According to r2SCAN meta-GGA, U4Ir7Si6 (Im-3m) has a cell volume per atom of 16.9 Å³/atom.